Simulation summary

HSE06 run on tetragonal BaPdP [I4_1md], (100) slab, t_film = 10.9 Å finished: work function = 2.88 eV